1. beta-cobalt, (111) facet, 10.0 Å film: PBEsol net moment 1.66 μB/atom
2. Zr2Ir in I4/mcm, (101) surface, 6.4 Å film: PBEsol surface energy 2.00 J/m2
3. TiSnPb2O6 in #160, neutral Ti on the Pb site (Ti_Pb) (site 2 of 2), 30-atom cell: revPBE calculated widest gap near the Fermi level 1.571 eV, calculated gap between filled and empty levels 0.065 eV
4. GaInP2N4O2 in #1: WC (remark: doubtful: it includes the strain energy of another functional's geometry) energy of formation -0.68 eV/atom
5. wurtzite cadmium selenide in #186, (11-20) facet, 8.6 Å film: LDA calculated smallest direct gap 1.423 eV; vs experiment: bulk CdSe (P63mc): band gap = 1.8 eV (0 K)
6. rock-salt magnesium oxide, neutral interstitial F atom (F_i), 32-atom cell: SCAN net spin moment of the cell 1 μB, largest spin moment on one atom 0.626 μB
7. NaCuSe in P4/nmm, (100) surface, 10.1 Å film: HSE06 ionization energy 4.20 eV
8. Si2SnGe in #123, (110) facet, 13.6 Å film: r²SCAN calculated band gap 0.00 eV
9. Li2AuGa in F-43m, (110) surface, 4.4 Å film: PET-OMat-S (machine-learned potential) surface energy 0.65 J/m2
10. Ga2PAs in #12, (100) facet, 19.7 Å film: PBEsol+D3 (remark: doubtful: the gap is so narrow that the bands may be crossed or inverted) calculated band gap 0.05 eV; vs experiment: bulk GaP0.5As0.5 (alloy, F-43m): band gap = 2.05 eV
11. Ga3AsSb2 in #156, neutral interstitial O atom (O_i), under +3% of biaxial strain in the (0001) plane ({111} on the underlying cubic axes), 24-atom cell: LDA largest shift of a host atom 0.520 Å
12. CrGeTe2, thin (10-10)-oriented layer, about 11 Å thick (on the ordered crystal's own axes), with Se for the outermost Te: PBEsol (remark: doubtful: the cell may not be fully relaxed) net moment 0.99 μB/atom
13. wurtzite SiGe in P63mc, (10-10) surface, 16.9 Å film, hydrogen-capped: r²SCAN electron affinity 3.55 eV
14. SnSi3O8 in #5, Si-site In (In_Si) (site 2 of 2), 1 in 6: SevenNet-0+D3(BJ) (machine-learned potential) substitution energy 6.65 eV
15. phenacite-type germanium nitride, neutral Ge vacancy defect (v_Ge), 28-atom cell: PBEsol (remark: doubtful) largest spin moment on one atom 0.708 μB
16. TiHfS2Se2 in #10, isolated sheet, 1 layer: r2SCAN+D3(BJ) ionization energy 5.86 eV
17. CsCdBr3 in P63/mmc, (10-10) surface, 6.8 Å film: revPBE ionization energy 5.62 eV
18. Ga4Te3S, isolated sheet: PBE (remark: doubtful) ionization energy 5.50 eV
19. Cu5Pt in #164, (10-10) facet, 6.8 Å film: r²SCAN (remark: doubtful: it includes the strain energy of another functional's geometry) surface energy 1.73 J/m2
20. ferroelectric lithium niobate, (11-20) facet, 5.1 Å film: PBE calculated band gap 3.55 eV; vs experiment: bulk LiNbO3 (R3c): band gap = 4.0 eV (approximate value)
21. InGaSe2 in Cm, sheet, 1 layer: SevenNet-0+D3(BJ) (machine-learned potential) cleavage energy 0.28 J/m2
22. Ti2SiO6 in #5: PBEsol mean electronic relative permittivity 3.208, long-wavelength refractive index (mean over directions) 1.791
23. Al8Mo3 in #12, Al-site Ge (Ge_Al) (site 1 of 4), 1 in 24: r²SCAN density of states within about 0.4 eV of the Fermi level 0.189 states/eV per atom
24. cubic K2SiF6 in Fm-3m, neutral F vacancy, 36-atom cell, from the pure elements: PBE defect formation energy 6.13 eV